Compound & Space group & System & Functional & Remark & Result \\
\hline
the gas-phase dissociative electron attachment e⁻ + Mo(NtBu)(NH2) → Mo(NH2) + NtBu⁻ & - & - & ωB97M-V//ωB97X-D3(BJ) & not checked against measurements; a structure keeps a stray imaginary mode & 0 K thermochemical limit for the reaction 4.27 eV \\
three-coordinated Si defect (2 × N, 1 × O neighbors) near the interface of Si(001) with Si$_{4}$O$_{5}$N$_{2}$ & - & 1.9 Å into the amorphous Si4O5N2 from interface 1, total charge 0, reaction: Si• + H2O → Si-OH + H & HISS & one path at one site in one model; an end point may not be fully relaxed; more than one step, with one saddle converged; not checked against measurements & energy of the transition state with respect to the neutral dangling bond plus free H$_{2}$O 0.47 eV \\
amorphous In-Ga-Zn-O (In:Ga:Zn = 3:1:2) & - & Zn atom (bonded to 4 O; to 5 O without the defect; 3.44 Å from the defect) at an O vacancy (charge +2; the missing O was bonded to 2 In and 1 Ga; nearest metals Ga at 2.4 Å, In at 2.6 Å, Ga at 3.2 Å, In at 3.3 Å and Zn at 3.4 Å) & r²SCAN & not checked against measurements; a learned potential made the glass; without the cell's charged background, about 0.2 eV higher per unit of positive charge; with the core hole its sign may differ & Zn 1s BE shift (initial state only) vs. mean Zn BE of the defect-free film 0.33 eV; defect-induced initial-state shift in the Zn 1s binding energy of the same atom 0.30 eV \\
GeClI$_{2}$ + I⁻ channel of DEA to gaseous GeClI$_{3}$ & - & - & CCSD(T)//ωB97X-D3(BJ) & not checked against measurements & 0 K thermochemical limit for the reaction -0.60 eV \\
palladium silicide (Pd$_{2}$Si) & P$\bar{6}$2m & freestanding 0.9-nm-thick (0001)-oriented thin film, 5 atomic layers, both faces Pd/Si-terminated and cut 1.75 Å above the next Pd/Si layer & r²SCAN & - & N(E$_{F}$) 0.166 states/(eV atom) \\
elementary step CH$_{3}$O* + * → CH$_{3}$* + O* on W(110) & - & - & rev-vdW-DF2 & - & TS C···O distance (bond cleavage) 1.98 Å; ν$_{imag}$ of the transition state (magnitude, slab frozen) 572 cm⁻¹; net Bader charge of the adsorbate at the transition state -0.85 e; zero-point energy contribution to the forward activation barrier -0.13 eV \\
rhodium (Rh) & - & vacancy-mediated Zr diffusion on the Rh sublattice, path: the lowest for long-range travel & r²SCAN & the same calculation in PBEsol missed its lab check & volume of migration, defined as +∂E$_{m}$/∂p 3.1 Å^3; strain derivative of the migration barrier for biaxial strain in the (111) plane (tensile positive), minimum over orientations -108 meV/%; strain derivative of the migration barrier for biaxial strain in the (111) plane (tensile positive), maximum over orientations -49 meV/%; minimum strain derivative of the migration barrier over orientations, uniaxial stress along [100] (tensile strain positive) -140 meV/%; maximum strain derivative of the migration barrier over orientations, uniaxial stress along [100] (tensile strain positive) 64 meV/% \\
AlMe3 adsorbed on bare hexagonal La2O3(0001) & - & coverage 0.83 per nm², intact & RPBE-D3//r2SCAN+rVV10 & not checked against measurements; counts from the monomer, though the vapour can be largely dimers & ΔE$_{ads}$ (negative means binding) -1.95 eV \\
O-site F in amorphous In-Ga mixed oxide ([In]:[Ga] = 3:1) & - & at an O site originally bonded to Ga at 1.93 Å, Ga at 1.93 Å, In at 2.13 Å & HSE06 (relaxed in HSE06) & a learned potential made the glass; not checked against measurements; one site in one model & (+/−) charge transition level below the CBM -1.84 eV \\
CrF$_{4}$²⁻ (aq) & - & square planar, quintet & ωB97M-V/SMD//B3LYP-D4 with no outer waters & - & energy of the highest occupied molecular orbital -7.690 eV; LUMO energy (may be a diffuse state) 0.659 eV; continuum solvation energy -903.2 kJ/mol; molecular dipole moment referenced to the center of mass 0.01 D \\
arsenic triselenide (As$_{2}$Se$_{3}$) & C2/m & Ru replacing As (Ru$_{\mathrm{As}}$), on the 4i site with 6 Se neighbours at a mean 2.68 Å & G₀W₀@r2SCAN + r2SCAN+rVV10 relaxation energies & less sure for a partly filled d or f shell; not converged with the cell's size; not checked against measurements & (0/−) charge transition level above the VBM 0.66 eV \\
appearance of Os⁺ from gas-phase OsH under electron impact (co-products: H + 2 e⁻) & - & - & r2SCAN-D4//ωB97X-D3(BJ) & not checked against measurements & 0 K thermochemical limit for the reaction 11.00 eV \\